First-principles data

With r²SCAN+rVV10, we obtain for monoclinic Ag₃OsBr₆Cl₂ [#12] a sizes of spin moments (with spin-orbit coupling, Os) of 1.24 μB.
With r²SCAN+rVV10, we obtain for orthorhombic RbNdMnTe₃ [#63] a volume of 35.7 Å³/atom.
Calculations on tetragonal HfPd₉Sn₂ [#123] with r2SCAN meta-GGA yield an interband ε2 (0.5 eV) of 29, an interband ε2 (0.75 eV) of 36, an interband ε2 (1 eV) of 45, an interband ε2 (1.25 eV) of 38, an interband ε2 (1.5 eV) of 44 and an interband ε2 (2 eV) of 29.
With r²SCAN+rVV10, we obtain for monoclinic Tl₃HoSb₂S₆ [#12] an energy of formation of -0.83 eV/atom.
With r2SCAN meta-GGA, we obtain for monoclinic Sc₂FeZn₆ [#12] a largest spin moment within a sphere of 2.66 μB.
Calculations on monoclinic LiSiS₂ [#10] with r2SCAN meta-GGA yield a hole mass (along b) of 0.32 m_e, a hole mass (at 3° from [10−1]) of 3.6 m_e and a hole mass (at 3° from [101]) of 7.2 m_e.
With r²SCAN+U, we obtain for Fe2V4O13 [P21/c] a hole mass (along b) of 5.9 m_e, a hole mass (at 5° from a) of 14 m_e and a hole mass (at 5° from the normal to the ab plane) of 28 m_e.
With r²SCAN+rVV10, we obtain for LaVSb3 [Pbcm] a states at Fermi level with spin-orbit coupling of 0.42 per eV per atom.
With r²SCAN+rVV10, we obtain for rhombohedral Y₈PtTe₄S₃ [#166] a wavelength (dip in reflectance) of 410 nm and a reflectance (dip in reflectance) of 24 %.
Calculations on monoclinic Ni₄GeB [#15] with r2SCAN meta-GGA yield a resistivity times mean free path along worst axis of 12.1 ×10⁻¹⁶ Ω m².
With r2SCAN meta-GGA, we obtain for orthorhombic ordered NbAs₀.₅P₀.₅ [#44] a colour CIELAB (L*) of 75, a colour CIELAB (a*) of 1, a colour CIELAB (b*) of 3 and a colour CIELAB (C*) of 4.
Calculations on tetragonal K₂BaTa₂O₇ [#139] with r2SCAN meta-GGA yield a shear modulus of 59.7 GPa, a Young's modulus of 152 GPa, a Poisson ratio of 0.27, a density of 6.48 g/cm³, a hydrostatic bulk modulus of 103 GPa and a universal anisotropy index of 1.9.
Calculations on tetragonal Ca₂Rh₃PdSn₄ [#115] with r2SCAN meta-GGA yield a states at the Fermi level per eV per atom of its element (Ca 3d) of 0.46, a states at the Fermi level per eV per atom of its element (Rh 4d) of 0.77, a states at the Fermi level per eV per atom of its element (Pd 4d) of 0.40, a states at the Fermi level per eV per atom of its element (Sn 5s) of 0.062 and a states at the Fermi level per eV per atom of its element (Sn 5p) of 0.57.
With r2SCAN meta-GGA, we obtain for monoclinic Sr₃TaO₆ [#12] a mean Bader charge (Sr) of 1.61 e, a mean Bader charge (Ta) of 3.01 e and a mean Bader charge (O) of -1.31 e.
With r2SCAN meta-GGA, we obtain for orthorhombic Fr₃AuSi₄ [#59] an energy above hull of 0.0 meV/atom, a density of 5.47 g/cm³ and a formation energy with spin-orbit coupling of -0.187 eV/atom.
Calculations on orthorhombic CsLiNd₂Se₄ [#63] with r²SCAN+rVV10 shifted to the HSE06 gap yield a refractive index at long wavelengths of 2.38, an electronic permittivity of 5.68, a refractive index at 589 nm of 2.57, a birefringence at long wavelengths of 0.059, a birefringence at 589 nm of 0.099 and an onset of direct absorption at 1 per μm of 2.65 eV.